polar Pca2₁ ZrO2 containing Sr on 6.25% of cation sites together with compensating O-site vacancies on 3.12% of O sites, (111) epitaxial film, biaxial strain of 0%, alloy modelled by one Zr30Sr2O62 SQS, spatially uniform switching by oxygen transit through the metal planes, via Pbcm | PBEsol (remark: the same calculation in r2SCAN+rVV10 missed its lab check; real films switch at far lower fields) | intrinsic coercive field from the path's steepest slope (forward) 16.4 MV/cm | intrinsic coercive field from the path's steepest slope (backward) 15.3 MV/cm
Mg,W-codoped polar orthorhombic ZrO2 (Pca2₁) with 6.25% Mg and 6.25% W on the cation sites, cell relaxed to zero stress, single Zr28Mg2W2O64 SQS, all units switched together through Pbcm, oxygen penetrating the cation planes | LDA (remark: the same calculation in r2SCAN+rVV10 missed its lab check; real films switch at far lower fields) | intrinsic coercive field from the path's steepest slope (forward) 14.4 MV/cm | intrinsic coercive field from the path's steepest slope (backward) 13.7 MV/cm
polar Pca2₁ HfO2 containing Nd on 6.25% of cation sites together with compensating O-site vacancies on 1.56% of O sites, uniform switching through the tetragonal structure, (001) film, ε_biax = 0%, one quasirandom Hf30Nd2O63 cell | r2SCAN+rVV10 (remark: this method missed its lab check; the tetragonal structure is distorted; real films switch at far lower fields) | intrinsic coercive field from the path's steepest slope (forward) 15.5 MV/cm | intrinsic coercive field from the path's steepest slope (backward) 10.9 MV/cm
polar Pca2₁ Hf0.5Zr0.5O2 containing Lu on 6.25% of cation sites together with compensating O-site vacancies on 1.56% of O sites, (111) film, -2% biaxial strain, Hf15Zr15Lu2O63 SQS cell, homogeneous polarization switching with polar and spacer layers interchanged | LDA (remark: the same calculation in r2SCAN+rVV10 missed its lab check; real films switch at far lower fields) | intrinsic coercive field from the path's steepest slope (forward) 8.7 MV/cm | intrinsic coercive field from the path's steepest slope (backward) 7.2 MV/cm
Ge,Sn-codoped polar orthorhombic ZrO2 (Pca2₁) with 6.25% Ge and 6.25% Sn on the cation sites, stress-free, single Zr28Ge2Sn2O64 special quasirandom structure, collective polarization reversal through the nonpolar tetragonal intermediate | LDA (remark: the same calculation in r2SCAN+rVV10 missed its lab check; real films switch at far lower fields) | intrinsic coercive field from the path's steepest slope (forward) 11.9 MV/cm | intrinsic coercive field from the path's steepest slope (backward) 10.4 MV/cm
Mg,Mo-codoped polar orthorhombic HfO2 (Pca2₁) with 3.12% Mg and 3.12% Mo on the cation sites, no applied stress, Hf30MgMoO64 quasirandom supercell (one configuration), homogeneous reversal via polar-spacer layer interchange | PBEsol (remark: the same calculation in r2SCAN+rVV10 missed its lab check; another path to the same state is lower; real films switch at far lower fields) | intrinsic coercive field from the path's steepest slope (forward) 12.9 MV/cm | intrinsic coercive field from the path's steepest slope (backward) 12.6 MV/cm
AlN (wurtzite), Mg content 16.7% and Ge content 16.7% of cation sites, 0 GPa, one Al32Mg8Ge8N48 quasirandom supercell, spatially uniform +P to −P switching through P6_3/mmc | r2SCAN+rVV10 (remark: this method missed its lab check; real films switch at far lower fields) | intrinsic coercive field from the path's steepest slope (forward) 33.0 MV/cm | intrinsic coercive field from the path's steepest slope (backward) 32.2 MV/cm
polar orthorhombic (Pca21) HfO2 with C on 3.12% of the anion sites and compensating vacancies on 3.12% of the O sites, stress-free, Hf32C2O60 cell, uniform polarization reversal with the polar and spacer layers swapping roles | r2SCAN (remark: the same calculation in r2SCAN+rVV10 missed its lab check; an electronic state is unsure; real films switch at far lower fields) | intrinsic coercive field from the path's steepest slope (forward) 21.5 MV/cm | intrinsic coercive field from the path's steepest slope (backward) 11.2 MV/cm
Ba,Ta-codoped polar orthorhombic Hf0.5Zr0.5O2 (Pca2₁) with 6.25% Ba and 12.5% Ta on the cation sites, no applied stress, Hf13Zr13Ta4Ba2O64 quasirandom supercell (one configuration), homogeneous reversal via polar-spacer layer interchange | r2SCAN (remark: the same calculation in r2SCAN+rVV10 missed its lab check; another path to the same state is lower; real films switch at far lower fields) | intrinsic coercive field from the path's steepest slope (forward) 7.8 MV/cm | intrinsic coercive field from the path's steepest slope (backward) 6.5 MV/cm
Sc,P-codoped polar orthorhombic HfO2 (Pca2₁) with 3.12% Sc and 3.12% P on the cation sites, cell relaxed to zero stress, single Hf30ScPO64 SQS, all units switched together through Pbcm, oxygen penetrating the cation planes | r2SCAN+rVV10 (remark: this method missed its lab check; real films switch at far lower fields) | intrinsic coercive field from the path's steepest slope (forward) 33.4 MV/cm | intrinsic coercive field from the path's steepest slope (backward) 36.6 MV/cm
wurtzite AlN with hafnium substituted on 6.25% of cation sites and a compensating cation-vacancy concentration of 2.08% of cation sites, (0001) film, +3% biaxial strain, Al44Hf3N48 SQS cell, homogeneous polarization switching via the h-BN-like structure | PBEsol (remark: the same calculation in r2SCAN+rVV10 missed its lab check; real films switch at far lower fields) | intrinsic coercive field from the path's steepest slope (forward) 14.0 MV/cm | intrinsic coercive field from the path's steepest slope (backward) 14.1 MV/cm
Si,Ce-codoped polar orthorhombic HfO2 (Pca2₁) with 3.12% Si and 3.12% Ce on the cation sites, cell relaxed to zero stress, single Hf30SiCeO64 SQS, all units switched together through Pbcm, oxygen penetrating the cation planes | PBEsol (remark: the same calculation in r2SCAN+rVV10 missed its lab check; real films switch at far lower fields) | intrinsic coercive field from the path's steepest slope (forward) 19.8 MV/cm | intrinsic coercive field from the path's steepest slope (backward) 18.2 MV/cm
polar orthorhombic (Pca21) HfO2 with Y on 6.25% of the cation sites and compensating vacancies on 1.56% of the O sites, (111) film at -2% biaxial strain, one quasi-random Hf30Y2O63 cell, uniform polarization reversal with the polar and spacer layers swapping roles | LDA (remark: the same calculation in r2SCAN+rVV10 missed its lab check; real films switch at far lower fields) | intrinsic coercive field from the path's steepest slope (forward) 11.3 MV/cm | intrinsic coercive field from the path's steepest slope (backward) 9.4 MV/cm
polar orthorhombic (Pca21) ZrO2 with Ga on 6.25% of the cation sites and compensating vacancies on 1.56% of the O sites, (111) film at +2% biaxial strain, one quasi-random Zr30Ga2O63 cell, uniform polarization reversal with oxygen crossing the cation planes, through Pbcm | LDA (remark: the same calculation in r2SCAN+rVV10 missed its lab check; real films switch at far lower fields) | intrinsic coercive field from the path's steepest slope (forward) 14.6 MV/cm | intrinsic coercive field from the path's steepest slope (backward) 16.5 MV/cm
polar orthorhombic (Pca21) HfO2 with La on 6.25% of the cation sites, compensating vacancies on 1.56% of the O sites and uncompensated vacancies on 3.12% of the O sites, stress-free, one quasi-random Hf30La2O61 cell, uniform polarization reversal with oxygen crossing the cation planes, through Pbcm | r2SCAN (remark: the same calculation in r2SCAN+rVV10 missed its lab check; an electronic state is unsure; real films switch at far lower fields) | intrinsic coercive field from the path's steepest slope (forward) 17.1 MV/cm | intrinsic coercive field from the path's steepest slope (backward) 18.3 MV/cm
polar orthorhombic (Pca21) HfO2 with La on 6.25% of the cation sites and compensating vacancies on 1.56% of the O sites, (001) film at 0% biaxial strain, one quasi-random Hf30La2O63 cell, uniform polarization reversal with oxygen crossing the cation planes, through Pbcm | PBEsol (remark: the same calculation in r2SCAN+rVV10 missed its lab check; real films switch at far lower fields) | intrinsic coercive field from the path's steepest slope (forward) 18.2 MV/cm | intrinsic coercive field from the path's steepest slope (backward) 17.9 MV/cm